Formula, Space group, System, Method, Remark, Result
NiPd3, I4/mmm, "(100) face, 7.6 Å film", MEAM (force field), -, surface energy γ 1.72 J m-2
Cu3TiO4, P2/m, "neutral vacancy on the Cu sublattice (site 3 of 3), 32-atom cell, from the pure elements", r2SCAN, -, formation energy 1.03 eV
LiYbO2, -, "(001) film, about 7 Å thick", WC, -, N(E) within ~0.2 eV of EF 1.926 states/eV per atom
ordered Hf0.75Zr0.25O2, Amm2, "neutral vacancy on the O sublattice (site 1 of 6), 24-atom cell", B1WC, -, calculated largest energy gap near the Fermi level 3.055 eV; calculated HOMO-LUMO gap 2.250 eV
GaVO3, Cmcm, "(010) face, 18.1 Å film", HSE06, not the ground state, mean nearest-neighbor separation 1.873 Å; distance between the top and bottom atomic planes of the slab 16.35 Å; shortest interatomic distance 1.820 Å
Au2RhSc, P4/mmm, "Zr substitutional on Sc, 1 in 8", HSE06, -, substitution energy E_sub 0.84 eV
Al2AgNaSe4, I-4, -, r2SCAN, -, atomic volume 25.5 Å³/atom
BiInMg14, P-6m2, "neutral vacancy on the Mg sublattice (next to 12 Mg), 48-atom cell", PBEsol, doubtful, N(E) within ~0.4 eV of EF 0.413 states/eV per atom
AuLaS2, C2/m, "Sr substitutional on La, 1 in 9", r2SCAN, -, calculated largest energy gap near the Fermi level 1.911 eV; calculated HOMO-LUMO gap 0.000 eV
Sr3Au2Ga4, C2/m, "(110) surface, 8.3 Å film", r2SCAN, -, surface energy γ 0.85 J m-2
InPd2SrSi, P4/nmm, "(100) face, 8.7 Å film", r2SCAN+SOC, -, surface energy γ 0.94 J m-2
Al2Mg6Sr, P4/mmm, "neutral Sr-on-Mg antisite defect (site 1 of 3), 72-atom cell, from the pure elements", optB88-vdW, doubtful: it includes the strain energy of another functional's geometry, formation energy 0.65 eV
Ga6As5Sb, Cm, -, r2SCAN, -, enthalpy of formation -0.26 eV per atom
In3Pd2Sc3, P-62m, "(10-10) face, 12.8 Å film", HSE06, -, N(E) within ~0.2 eV of EF 0.595 states/eV per atom
RhIn5, Pmma, "Pb substituting for In (site 2 of 4), 1 in 20", r2SCAN+SOC, -, N(E) within ~0.4 eV of EF 0.340 states/eV per atom
Mg4ZnS3Se2, Cm, -, PET-OMAD-S (machine-learned potential), -, shear modulus (VRH average) 17.80 GPa; VRH Young's modulus 48.15 GPa; largest normal-mode wavenumber at the simulation cell's Brillouin-zone center 361.2 cm-1; polycrystalline Poisson's ratio ν (Hill average) 0.353; vL (polycrystal) 5.115 km/s; transverse wave speed cT in a polycrystalline solid 2.440 km/s
BaLaF5, C2/c, "neutral La-on-Ba antisite, 28-atom cell, from the pure elements", optB88-vdW, doubtful: it includes the strain energy of another functional's geometry, formation energy 2.08 eV
NbZrTe4, C2/m, "2D slab, 2 layers", HSE06+D3(BJ), -, N(E) within ~0.2 eV of EF 0.451 states/eV per atom
Cu5Pt4Co, P-1, "(001) face, 11.3 Å film", PBEsol, -, N(E) within ~0.2 eV of EF 0.916 states/eV per atom; spin polarization P close to the Fermi level -46.10 %; largest local spin magnetic moment μ_spin 1.923 Bohr magnetons
MnN, I4/mmm, "S substitutional on N, 1 in 16", PBEsol, -, cell length a 2.938 Å; c-axis lattice parameter 4.094 Å; mean dopant-site bond length (CN = 6) 2.250 Å; per-atom volume change ΔV/V0 3.782 %
hexagonal YH3O3, -, "(0001) face, 8.7 Å film", HSE06, -, surface energy γ 0.60 J m-2
MoTi, Pmmn, "(010) face, 4.4 Å film", BLYP, -, N(E) within ~0.2 eV of EF 1.285 states/eV per atom
TlAg2NaSe2, P-3m1, "(11-20) face, 8.9 Å film", HISS+SOC, -, calculated bandgap energy 1.68 eV
NbTe4, C2/c, "Pd substitutional on Nb, 1 in 6", PBEsol, -, mean dopant-site bond length (CN = 8) 2.994 Å; per-atom volume change ΔV/V0 2.425 %